With r2SCAN meta-GGA, we obtain for Ta3B4 on InGaAs2(110) an interfacial energy of 1.94 J/m².

With r2SCAN with HSE06 band edges, we obtain for Sc₃Nb in contact with a-Al₂O₃ (remark: a learned potential made the glass; doubtful) a p-type SBH of 4.939 eV.

Calculations on GdB2 on 6H-SiC(0001) with r2SCAN with HSE06 band edges (remark: this method failed its lab check; 4f levels left out) yield an n-type SBH of 1.12 eV and a p-type SBH of 1.79 eV.

With r2SCAN+rVV10, we obtain for NiAl (110)/ReB₂ (112̄0) a work of separation of 4.17 J/m², an effective work of adhesion min(W_sep, 2γ_metal) of 4.00 J/m², a contact angle (CA) of 0 degrees and a metal–substrate distance of 1.84 angstrom.

Calculations on cubic PrN (100) on tetragonal CaMoO₄ (001) with r2SCAN+rVV10 yield a work of separation of 0.81 J/m², a minimum distance across the interface d_min of 2.59 angstrom and an interface dipole Δ of -0.46 eV.

Calculations on TiRe on O-terminated diamond(001) with r2SCAN meta-GGA yield an interfacial energy of -4.53 J/m².

With r2SCAN+rVV10, we obtain for tetragonal MgSiAs₂ (100) on tetragonal ZnGeAs₂ (100), lattice match 4 a closest atomic contact across the interface of 2.40 angstrom.

Calculations on Ia-3 La2O3(110) on P31c Ge3N4(10-10) with r2SCAN+rVV10 yield a work of separation of 1.95 J/m², a minimum distance across the interface d_min of 1.75 angstrom and an interface dipole Δ of -2.55 eV.